Simulation summary

- bare m-WO₃(001) with adsorbed SiCl₄, not dissociated, surface concentration 0.92E14 cm-2: r2SCAN+rVV10 (remark: not checked against measurements) adsorption energy E_ads (negative = exothermic) -0.55 eV
- amorphous In-Ga-Zn oxide (In:Ga:Zn = 1:1:4), In atom (bonded to 5 O; 3.36 Å from the defect) at an O vacancy holding one H (charge -1; as H on metal; the missing O was bonded to 1 In and 3 Zn; nearest metals Ga at 1.5 Å, In at 1.8 Å, Zn at 2.5 Å, Zn at 2.6 Å and Zn at 3.3 Å): r²SCAN (remark: such values missed their lab check, which had only other elements; a learned potential made the glass; metals trap two of the electrons, and in HSE06 such forms are almost never as stable as charge +1) indium-115 quadrupolar coupling C_Q -161 MHz, quadrupole asymmetry parameter η 0.78
- InGaZnO₄ (amorphous), Ga atom (with a share of the trapped electrons; neighbours O at 1.82, 1.87 and 1.94 Å; nearest metal In at 2.57 Å; 2.69 Å from the defect) at an O vacancy holding one H (charge -1; as H on metal; the missing O was bonded to 1 In, 1 Ga and 2 Zn; nearest metals Zn at 1.9 Å, Zn at 2.1 Å, In at 2.7 Å, Ga at 2.7 Å and Zn at 3.1 Å): HSE06 on r2SCAN geometries (remark: such values missed their lab check; a learned potential made the glass; metals trap two of the electrons, and in HSE06 such forms are almost never as stable as charge +1; the sign means little, as η is near 1) NQCC C_Q for Ga-71 -21.3 MHz, quadrupole asymmetry parameter η 0.89
- atomic O coadsorbed with 12.5 preadsorbed CO per nm² on Mo(110), supercell area of 1.12 nm²: rev-vdW-DF2 nearest-neighbour O_ads–Mo_surf distance 1.97 Å